Computed values

1. fluorite-type ScH₂, relaxed using the r2SCAN functional: HSE06 + Boltzmann transport with a constant mean free path (remark: the same calculation in r2SCAN missed its lab check) ordinary weak-field Hall coefficient at 295 K (negative if electron-like) 0.135 ×10⁻¹⁰ m³/C
2. AlLuB₄ (Cmmm), at the r2SCAN equilibrium geometry, lattice constants ordered c < a < b: LAK + Boltzmann transport with a constant mean free path (remark: the same calculation in r2SCAN missed its lab check; so anisotropic that a polycrystal's value can lie far from the mean) ordinary weak-field Hall coefficient at 295 K (negative if electron-like) (field along a) -4.95 ×10⁻¹⁰ m³/C, ordinary weak-field Hall coefficient at 295 K (negative if electron-like) (field along b) 2.96 ×10⁻¹⁰ m³/C, ordinary weak-field Hall coefficient at 295 K (negative if electron-like) (field along c) -3.33 ×10⁻¹⁰ m³/C, ordinary weak-field Hall coefficient at 295 K (negative if electron-like) (averaged over directions) -1.77 ×10⁻¹⁰ m³/C